When Na2PoO2(OH)4 (C2/c) is calculated with r²SCAN+rVV10 shifted to the HSE06 gap, the refractive index extrapolated to infinite wavelength is 1.76, the optical dielectric constant is 3.10, the real part of the complex refractive index at 589 nm is 1.81, the Δn(λ → ∞) is 0.048, the birefringence value (Δn) at λ = 589 nm is 0.056 and the Abbe number (νd) is 20.